Simulation summary

We ran transition-state theory on rev-vdW-DF2//r2SCAN+rVV10 on the reaction APTES → C9H22NO3Si* + H* (by C-H scission; APTES = (3-aminopropyl)triethoxysilane) on bare Ru(0001) (1.01 nm² cell, gas at 10 Pa) (remark: this method missed its lab check on sticking probabilities; crowded by its periodic images; with estimated vibrations) and found that its Arrhenius activation energy of the surface reaction starting from the adsorbed state at 250 °C is 0.36 eV, its base-10 logarithm of the unimolecular rate constant from the adsorbed state in s⁻¹ at 250 °C is 9.2, its log10 k_r (reverse reaction, k_r in s⁻¹) at 250 °C is 2.7 and its decadic logarithm of the reaction probability per incident molecule at 250 °C is 0.0.
We ran transition-state theory on HSE06-D3(BJ)//r2SCAN+rVV10 on the reaction C6H6N* + H2 → aniline + H* at a full inhibitor layer of aniline (bound by aniline + OH* → C6H6N* + H2O; 4.5 per nm²) on a-Al2O3 with a surface OH coverage of 7.2 per nm² (lateral cell area 1.11 nm², under 10 Pa of gas) (remark: r2SCAN+rVV10 missed its lab check on layers' densities and losses; one patch of a glass that a learned potential made; the slab has a lower form) and found that its Arrhenius activation energy of the surface reaction starting from the adsorbed state at 250 °C is 1.74 eV, its base-10 logarithm of the unimolecular rate constant from the adsorbed state in s⁻¹ at 250 °C is -5.1, its log10 k_r (reverse reaction, k_r in s⁻¹) at 250 °C is 6.9 and its decadic logarithm of the reaction probability per incident molecule at 250 °C is -19.2.
When the reaction C6H6N* + H2 → aniline + H* at a full inhibitor layer of aniline (bound by aniline + OH* → C6H6N* + H2O; 2.7 per nm²) on a-TiO2 with a surface OH coverage of 4.1 per nm² (lateral cell area 1.46 nm², under 10 Pa of gas) is calculated with transition-state theory on r2SCAN+rVV10 (remark: this method missed its lab check on layers' densities and losses; one patch of a glass that a learned potential made), the Arrhenius activation energy of the surface reaction starting from the adsorbed state at 250 °C is 1.10 eV, the log10 of the first-order pre-exponential factor for reaction of the adsorbed species in s⁻¹ at 250 °C is 10.5, the base-10 logarithm of the unimolecular rate constant from the adsorbed state in s⁻¹ at 250 °C is -0.2, the log10 k_r (reverse reaction, k_r in s⁻¹) at 250 °C is 7.3, the Arrhenius-form activation energy for release of the gaseous product from the surface at 250 °C is 1.08 eV and the log10 of the prefactor of desorption of the gaseous product in s⁻¹ at 250 °C is 17.9.
We ran transition-state theory on ωB97M-V//r2SCAN+rVV10 on the reaction O-H* + HfCp2Me2 → O-Hf(C5H5)2Me* + CH4 (HfCp2Me2 = bis(cyclopentadienyl)dimethylhafnium) at a full inhibitor layer of butanethiol (bound by BuSH + OH* → C4H9S* + H2O; 3.3 per nm²), less one molecule per cell, on amorphous HfO2 with 6.7 OH per nm² (1.19 nm² cell, gas at 10 Pa) (remark: not checked against measurements; from a constrained structure, not a true saddle; one patch of a glass that a learned potential made; the top may be a constrained point on the way into the layer; with estimated vibrations) and found that its Arrhenius activation energy of the surface reaction starting from the adsorbed state at 250 °C is 0.38 eV, its base-10 logarithm of the unimolecular rate constant from the adsorbed state in s⁻¹ at 250 °C is 7.6, its log10 k_r (reverse reaction, k_r in s⁻¹) at 250 °C is -11.1 and its decadic logarithm of the reaction probability per incident molecule at 250 °C is -2.2.
When the reaction O-[C5H13O2Si]* + Hf(MeCp)2Me(OMe) → O-Hf(MeCp)2(OMe)* + [C5H13O2Si]Me (Hf(MeCp)2Me(OMe) = methoxo(methyl)bis(methylcyclopentadienyl)hafnium) at a full inhibitor layer of trimethoxy(propyl)silane (bound by Si(nPr)(OMe)3 + H* → SiC5H13O2* + CH4O; 2.8 per nm²) on a-SiO2 with a surface OH coverage of 4.1 per nm² (lateral cell area 1.45 nm², under 10 Pa of gas) is calculated with transition-state theory on r2SCAN+rVV10 (remark: not checked against measurements; from a constrained structure, not a true saddle; one patch of a glass that a learned potential made; the slab has a lower form; with estimated vibrations), the Arrhenius activation energy of the surface reaction starting from the adsorbed state at 250 °C is 3.72 eV, the log10 of the first-order pre-exponential factor for reaction of the adsorbed species in s⁻¹ at 250 °C is 11.2, the base-10 logarithm of the unimolecular rate constant from the adsorbed state in s⁻¹ at 250 °C is -24.7 and the decadic logarithm of the reaction probability per incident molecule at 250 °C is -37.8.
When the reaction Mo(C6H6)2 → C12H11Mo* + H* (by C-H scission) at a full inhibitor layer of butanethiol (bound by BuSH → C4H9* + S* + ½ H2; 2.7 per nm²), less one molecule per cell, on bare W(110) surface (lateral cell area 1.48 nm², under 10 Pa of gas) is calculated with transition-state theory on r2SCAN+rVV10 (remark: not checked against measurements; a higher saddle may lie on the way; a spectator ligand has slipped on or left its metal; an unconfirmed saddle; the inhibitors move aside, over an unknown barrier; with estimated vibrations), the Arrhenius activation energy of the surface reaction starting from the adsorbed state at 250 °C is 0.52 eV, the log10 of the first-order pre-exponential factor for reaction of the adsorbed species in s⁻¹ at 250 °C is 13.1 and the base-10 logarithm of the unimolecular rate constant from the adsorbed state in s⁻¹ at 250 °C is 8.1.
When the reaction [C4H9O3P]H* + Ru(EtCp)2 → [C4H9O3P]Ru(EtCp)* + EtCpH (Ru(EtCp)2 = bis(ethylcyclopentadienyl)ruthenium) at a full inhibitor layer of butylphosphonic acid (bound by BuPO3H2 + H* → PC4H10O3* + H2; 5.1 per nm²), less one molecule per cell, on Si(100)-(2×1) with two H per dimer, one on each dimer atom (lateral cell area 1.18 nm², under 10 Pa of gas) is calculated with transition-state theory on rev-vdW-DF2//r2SCAN+rVV10 (remark: not checked against measurements; a higher saddle may lie on the way; with estimated vibrations), the Arrhenius activation energy of the surface reaction starting from the adsorbed state at 250 °C is 4.08 eV, the base-10 logarithm of the unimolecular rate constant from the adsorbed state in s⁻¹ at 250 °C is -28.3, the log10 k_r (reverse reaction, k_r in s⁻¹) at 250 °C is -1.3 and the decadic logarithm of the reaction probability per incident molecule at 250 °C is -41.1.
We ran transition-state theory on optB88-vdW//r2SCAN+rVV10 on the reaction [C5H7O2]* + Mo(CO)6 → [C5H7O2]Mo(CO)5* + CO at a full inhibitor layer of acetylacetone (enol) (bound by Hacac + NH2* → C5H7O2* + NH3; 3.4 per nm²), less one molecule per cell, on amorphous Si3N4 with 4.3 NH2 and 4.3 NH per nm² (1.16 nm² cell, gas at 10 Pa) (remark: not checked against measurements; an unconfirmed saddle; its edge-sharing tetrahedra may be unusually reactive; one patch of a glass that a learned potential made; the slab has a lower form; with estimated vibrations) and found that its Arrhenius activation energy of the surface reaction starting from the adsorbed state at 250 °C is 1.22 eV, its base-10 logarithm of the unimolecular rate constant from the adsorbed state in s⁻¹ at 250 °C is 0.8, its log10 k_r (reverse reaction, k_r in s⁻¹) at 250 °C is 5.7 and its decadic logarithm of the reaction probability per incident molecule at 250 °C is -8.2.
When the reaction O-H* + Hf(NMe2)4 → O-Hf(NMe2)3* + HNMe2 (Hf(NMe2)4 = tetrakis(dimethylamido)hafnium) at a full inhibitor layer of bis(dimethylamino)dimethylsilane (bound by SiMe2(NMe2)2 + H* → SiC4H12N* + C2H7N; 2.3 per nm²), less one molecule per cell, on m-ZrO2(-111) hydroxylated with 4.5 bridging OH nm⁻² (lateral cell area 1.33 nm², under 10 Pa of gas) is calculated with transition-state theory on ωB97M-V//r2SCAN+rVV10 (remark: not checked against measurements; with estimated vibrations), the Arrhenius activation energy of the surface reaction starting from the adsorbed state at 250 °C is 0.52 eV, the base-10 logarithm of the unimolecular rate constant from the adsorbed state in s⁻¹ at 250 °C is 8.1, the log10 k_r (reverse reaction, k_r in s⁻¹) at 250 °C is 7.1 and the decadic logarithm of the reaction probability per incident molecule at 250 °C is 0.0.
When the reaction Mo(cht)(CO)3 → Mo(cht)(CO)2* + CO* (Mo(cht)(CO)3 = tricarbonyl(cycloheptatriene)molybdenum) at a full inhibitor layer of butylphosphonic acid (bound by BuPO3H2 → PC4H10O3* + ½ H2; 5.6 per nm²) on bare (100) face of TiN (lateral cell area 1.78 nm², under 10 Pa of gas) is calculated with transition-state theory on rev-vdW-DF2//r2SCAN+rVV10 (remark: not checked against measurements; a surface atom is drawn up, over an unknown barrier; from a constrained structure, not a true saddle; its electronic state is in doubt; with estimated vibrations), the Arrhenius activation energy of the surface reaction starting from the adsorbed state at 250 °C is 9.33 eV, the base-10 logarithm of the unimolecular rate constant from the adsorbed state in s⁻¹ at 250 °C is -79.0 and the decadic logarithm of the reaction probability per incident molecule at 250 °C is -94.4.
We ran transition-state theory on optB88-vdW//r2SCAN+rVV10 on the reaction MoO2Cl2 → MoO2Cl* + Cl* at a full inhibitor layer of acetylacetone (enol) (bound by Hacac → C5H7O2* + H*; 2.6 per nm²) on bare C54-TiSi2(001) (1.57 nm² cell, gas at 10 Pa) (remark: not checked against measurements; from a constrained structure, not a true saddle; the adsorbed precursor is ionized, so this holds only at about one per cell; the inhibitors move aside, over an unknown barrier; the slab has a lower form; the top may be a constrained point on the way into the layer; with estimated vibrations) and found that its Arrhenius activation energy of the surface reaction starting from the adsorbed state at 400 °C is 0.18 eV, its base-10 logarithm of the unimolecular rate constant from the adsorbed state in s⁻¹ at 400 °C is 10.9 and its log10 of the forward rate per site in s⁻¹ at 400 °C, ignoring the reverse reaction is 4.1.
When the reaction C6H9* + H2O → hexyne + OH* at a full inhibitor layer of 3-hexyne (bound by hexyne → C6H9* + ½ H2; 3.3 per nm²) on bare Mo(110) surface (lateral cell area 1.54 nm², under 10 Pa of gas) is calculated with transition-state theory on r2SCAN+rVV10 (remark: this method missed its lab check on layers' densities and losses), the Arrhenius activation energy of the surface reaction starting from the adsorbed state at 250 °C is 0.41 eV, the log10 of the first-order pre-exponential factor for reaction of the adsorbed species in s⁻¹ at 250 °C is 13.2, the base-10 logarithm of the unimolecular rate constant from the adsorbed state in s⁻¹ at 250 °C is 9.3, the log10 k_r (reverse reaction, k_r in s⁻¹) at 250 °C is 4.2, the Arrhenius-form activation energy for release of the gaseous product from the surface at 250 °C is 2.19 eV and the log10 of the prefactor of desorption of the gaseous product in s⁻¹ at 250 °C is 20.0.